Calculated properties

| Compound | Space group | Method | Bulk modulus B$_0$ [GPa] |
|---|---|---|---|
| rhombohedral cesium lanthanum indium chloride (CsLaIn$_2$Cl$_6$) | R3, no. 146 | GGA-PBEsol | 12 |
| Ta8Cr | I4/mmm | PET-OMat-S (machine-learned potential) | 192 |
| tetragonal Mo$_2$NiCo intermetallic | P4/mmm, no. 123 | MACE-MPA-0 (machine-learned potential) | 248 |
| Cu2HgSiSe4 | I-42m | GGA-PBEsol | 69 |